scheelite-type lithium scandium tetrafluoride (temperature: 300, mass of: Sc, mass: 88.9) was studied in Boltzmann equation in the hybrid HSE06, with Sc's mass set to 88.9, where its coherence fraction κC/κL at 300 K (HSE06 phonon BTE, one element's mass changed) equals 19.84 %, its four-phonon scattering fraction for heat-carrying phonons at 300 K (BTE, HSE06, one element's mass changed) equals 8.0 %, its κL-weighted median phonon MFP at 300 K (HSE06 BTE, one element's atomic mass modified) equals 12.0 nm, its a-axis lattice thermal conductivity at 300 K (BTE, HSE06, atomic mass of one element modified) equals 3.72 W/(m K), its κL along b at 300 K (BTE, HSE06, one element's mass modified) equals 3.72 W/(m K) and its κph parallel to c at 300 K from the Peierls–Boltzmann equation at the HSE06 level, with one element assigned a different mass equals 3.72 W/(m K). Within Boltzmann equation in the hybrid HSE06, with Al's mass set to 69.7, ZnAl2SnN4 (I-4) (temperature: 300, grain: 20, mass of: Al, mass: 69.7) is found to have a coherence fraction κC/κL at 300 K (HSE06 phonon BTE, one element's mass changed) of 0.16 %, a four-phonon scattering fraction for heat-carrying phonons at 300 K (BTE, HSE06, one element's mass changed) of 2.6 %, a κL-weighted median phonon MFP at 300 K (HSE06 BTE, one element's atomic mass modified) of 281.4 nm, an a-axis lattice thermal conductivity at 300 K (BTE, HSE06, atomic mass of one element modified) of 59.47 W/(m K), a κL along b at 300 K (BTE, HSE06, one element's mass modified) of 59.47 W/(m K) and a κph parallel to c at 300 K from the Peierls–Boltzmann equation at the HSE06 level, with one element assigned a different mass of 58.84 W/(m K). Within Boltzmann equation in the hybrid HSE06, with Ga's mass set to 15, calcite-type gallium orthoborate (temperature: 300, mass of: Ga, mass: 15.0) is found to have a coherence fraction κC/κL at 300 K (HSE06 phonon BTE, one element's mass changed) of 1.51 %, a four-phonon scattering fraction for heat-carrying phonons at 300 K (BTE, HSE06, one element's mass changed) of 3.8 %, a κL-weighted median phonon MFP at 300 K (HSE06 BTE, one element's atomic mass modified) of 30.6 nm, an a-axis lattice thermal conductivity at 300 K (BTE, HSE06, atomic mass of one element modified) of 30.53 W/(m K), a κL along b at 300 K (BTE, HSE06, one element's mass modified) of 30.53 W/(m K) and a κph parallel to c at 300 K from the Peierls–Boltzmann equation at the HSE06 level, with one element assigned a different mass of 33.37 W/(m K). BaSrAlTaO6 (F-43m) (temperature: 300, mass of: Ba, mass: 87.6) was studied in Boltzmann equation in the hybrid HSE06, with Ba's mass set to 87.6, where its coherence fraction κC/κL at 300 K (HSE06 phonon BTE, one element's mass changed) equals 5.75 %, its four-phonon scattering fraction for heat-carrying phonons at 300 K (BTE, HSE06, one element's mass changed) equals 8.6 %, its κL-weighted median phonon MFP at 300 K (HSE06 BTE, one element's atomic mass modified) equals 31.0 nm, its a-axis lattice thermal conductivity at 300 K (BTE, HSE06, atomic mass of one element modified) equals 6.38 W/(m K), its κL along b at 300 K (BTE, HSE06, one element's mass modified) equals 6.38 W/(m K) and its κph parallel to c at 300 K from the Peierls–Boltzmann equation at the HSE06 level, with one element assigned a different mass equals 6.38 W/(m K). Within Boltzmann equation in the hybrid HSE06, with Y's mass set to 27, vaterite-type YBO3 (C2/c) (temperature: 300, mass of: Y, mass: 27.0) is found to have a coherence fraction κC/κL at 300 K (HSE06 phonon BTE, one element's mass changed) of 8.00 %, a four-phonon scattering fraction for heat-carrying phonons at 300 K (BTE, HSE06, one element's mass changed) of 5.0 %, a κL-weighted median phonon MFP at 300 K (HSE06 BTE, one element's atomic mass modified) of 46.4 nm, an a-axis lattice thermal conductivity at 300 K (BTE, HSE06, atomic mass of one element modified) of 8.64 W/(m K), a κL along b at 300 K (BTE, HSE06, one element's mass modified) of 8.03 W/(m K) and a κph parallel to c at 300 K from the Peierls–Boltzmann equation at the HSE06 level, with one element assigned a different mass of 10.31 W/(m K). rock-salt YN (Fm-3m) (temperature: 300, mass of: N, mass: 4.0) was studied in Boltzmann equation in the hybrid HSE06, with N's mass set to 4, where its coherence fraction κC/κL at 300 K (HSE06 phonon BTE, one element's mass changed) equals 0.35 %, its four-phonon scattering fraction for heat-carrying phonons at 300 K (BTE, HSE06, one element's mass changed) equals 15.4 %, its κL-weighted median phonon MFP at 300 K (HSE06 BTE, one element's atomic mass modified) equals 47.9 nm, its a-axis lattice thermal conductivity at 300 K (BTE, HSE06, atomic mass of one element modified) equals 41.58 W/(m K), its κL along b at 300 K (BTE, HSE06, one element's mass modified) equals 41.58 W/(m K) and its κph parallel to c at 300 K from the Peierls–Boltzmann equation at the HSE06 level, with one element assigned a different mass equals 41.58 W/(m K). chalcopyrite-type LiPN2 (temperature: 300, mass of: Li, mass: 1.0) was studied in Boltzmann equation in the hybrid HSE06, with Li's mass set to 1, where its coherence fraction κC/κL at 300 K (HSE06 phonon BTE, one element's mass changed) equals 0.41 %, its four-phonon scattering fraction for heat-carrying phonons at 300 K (BTE, HSE06, one element's mass changed) equals 1.3 %, its κL-weighted median phonon MFP at 300 K (HSE06 BTE, one element's atomic mass modified) equals 196.5 nm, its a-axis lattice thermal conductivity at 300 K (BTE, HSE06, atomic mass of one element modified) equals 114.90 W/(m K), its κL along b at 300 K (BTE, HSE06, one element's mass modified) equals 114.90 W/(m K) and its κph parallel to c at 300 K from the Peierls–Boltzmann equation at the HSE06 level, with one element assigned a different mass equals 139.95 W/(m K). orthorhombic magnesium germanium nitride (Pna21) (temperature: 300, mass of: Ge, mass: 118.7) was studied in Boltzmann equation in the hybrid HSE06, with Ge's mass set to 118.7, where its coherence fraction κC/κL at 300 K (HSE06 phonon BTE, one element's mass changed) equals 0.28 %, its four-phonon scattering fraction for heat-carrying phonons at 300 K (BTE, HSE06, one element's mass changed) equals 1.7 %, its κL-weighted median phonon MFP at 300 K (HSE06 BTE, one element's atomic mass modified) equals 387.5 nm, its a-axis lattice thermal conductivity at 300 K (BTE, HSE06, atomic mass of one element modified) equals 57.07 W/(m K), its κL along b at 300 K (BTE, HSE06, one element's mass modified) equals 57.56 W/(m K) and its κph parallel to c at 300 K from the Peierls–Boltzmann equation at the HSE06 level, with one element assigned a different mass equals 62.62 W/(m K).